Q: What does optB88-vdW//r²SCAN+rVV10 give for MoO2Cl2 adsorbed on a full inhibitor layer of ethanol (bound by EtOH + OH* → C2H5O* + H2O; 4.7 per nm²), less one molecule per cell, on amorphous Ta$_2$O$_5$ surface bearing 4.7 OH groups per nm² (lateral cell area: 1.27 nm²) (remark: not checked against measurements; one patch of a glass that a learned potential made; the slab has a lower form)?
A: The ΔE$_{ads}$ for the molecularly adsorbed state (negative = stable) is -1.16 eV.